AlCuTi2 (Pmmm, no. 47), +4.5% shear deformation between [001] and [100] | EAM (force field) (remark: doubtful: it relaxed to a cell whose proportions differ from the given one's by over 8%) | energy relative to the unstrained cell: 2.207 meV/atom | shear stress: 0.938 GPa
zinc-blende indium(III) phosphide (F-43m, no. 216), under uniaxial strain of +2.4% in the [001] direction, other dimensions fixed | PBE+D3(BJ) | energy relative to the unstrained cell: 4.127 meV/atom | uniaxial stress, positive in tension: 2.150 GPa
Al2GaP2As (Cm, no. 8) | PBE0@PBE | theoretical smallest direct gap: 2.954 eV
AlFeNP (P3m1, no. 156) | PBE (remark: not the ground state) | density: 3.550 g/cm³ | mean distance to the nearest neighbour: 2.020 Å | lattice constant a: 3.392 Å | lattice constant c: 6.000 Å | mean distance from the P site to its 4 nearest neighbours: 2.334 Å